Relaxed structures from a DFT study of O on Se's site in free-standing monolayer WSe2 (2H) under 2% biaxial tension

They can include metastable forms and reference structures, such as a clean host or a free molecule. Learned potentials proposed many of the starting structures, and made any amorphous part.

A slab (OSe71W36, charge +1, net moment 1 μB), relaxed in HSE06:
108
Lattice="20.1177 0 0 -10.0589 17.4225 0 0 0 19" pbc="T T F"
Se -0.002 1.934 7.724
Se 16.78 1.95 7.935
Se 3.339 1.954 7.939
Se -1.684 4.823 7.937
Se 1.687 4.817 7.939
Se -8.4 16.455 7.937
Se 8.403 16.459 7.935
Se 6.702 1.939 7.98
Se 10.057 1.937 7.992
Se 13.42 1.944 7.98
Se 5.03 4.839 7.973
Se 8.383 4.843 7.994
Se 11.738 4.838 7.993
Se 15.082 4.839 7.973
Se -3.351 7.733 7.979
Se -0.003 7.739 7.96
Se 3.354 7.737 7.98
Se 6.71 7.741 7.994
Se 10.057 7.741 7.999
Se 13.411 7.745 7.993
Se -5.036 10.642 7.991
Se -1.678 10.647 7.985
Se 1.682 10.642 7.985
Se 5.031 10.643 7.992
Se 8.383 10.649 7.993
Se 11.738 10.644 7.993
Se -3.353 13.548 7.985
Se -0.002 13.548 7.986
Se 10.057 13.544 7.973
Se -6.713 13.557 7.979
Se 3.356 13.553 7.984
Se 6.718 13.552 7.98
Se -5.034 16.453 7.961
Se -1.678 16.46 7.985
Se 1.681 16.455 7.984
Se 5.03 16.454 7.963
W 0.002 0.129 9.512
W -1.563 2.84 9.512
W 1.556 2.833 9.516
W 3.331 0.017 9.576
W 6.686 0 9.615
W 13.426 0.008 9.615
W 16.788 0.013 9.576
W 5.008 2.904 9.606
W 8.373 2.908 9.629
W 11.741 2.901 9.629
W 15.12 2.905 9.605
W 0.004 5.778 9.576
W 3.343 5.787 9.606
W 6.694 5.8 9.629
W 10.064 5.802 9.636
W 13.418 5.807 9.629
W 16.77 5.781 9.605
W -5.02 8.701 9.629
W -1.672 8.7 9.615
W 1.668 8.693 9.615
W 5.029 8.7 9.629
W 8.381 8.717 9.636
W 11.733 8.709 9.636
W -6.709 11.627 9.629
W -3.359 11.611 9.626
W 0.005 11.607 9.623
W 3.355 11.619 9.626
W 6.707 11.62 9.629
W 10.062 11.619 9.629
W -5.036 14.526 9.615
W -1.679 14.525 9.624
W 1.677 14.518 9.624
W 5.044 14.525 9.615
W 8.4 14.544 9.605
W 11.716 14.536 9.605
W 0.005 17.42 9.626
O -0.004 1.932 10.529
Se 3.253 1.945 11.206
Se 16.869 1.942 11.206
Se 1.636 4.747 11.206
Se -1.635 4.751 11.204
Se -0.003 7.7 11.242
Se -8.438 16.534 11.205
Se -5.067 16.472 11.242
Se 5.064 16.473 11.24
Se 8.44 16.54 11.206
Se 6.677 1.934 11.256
Se 10.057 1.933 11.266
Se 13.445 1.94 11.255
Se 5.004 4.824 11.257
Se 8.375 4.838 11.272
Se 11.746 4.833 11.272
Se 15.108 4.824 11.257
Se -3.335 7.713 11.256
Se 3.338 7.718 11.256
Se 6.702 7.737 11.272
Se 10.057 7.741 11.276
Se 13.42 7.741 11.271
Se -5.032 10.644 11.266
Se -1.675 10.637 11.259
Se 1.679 10.632 11.259
Se 5.027 10.645 11.266
Se 8.383 10.658 11.272
Se 11.738 10.654 11.271
Se -0.002 13.548 11.262
Se -6.723 13.58 11.256
Se -3.36 13.555 11.259
Se 3.364 13.561 11.26
Se 6.727 13.576 11.255
Se 10.057 13.574 11.257
Se -1.688 16.463 11.259
Se 1.692 16.457 11.26
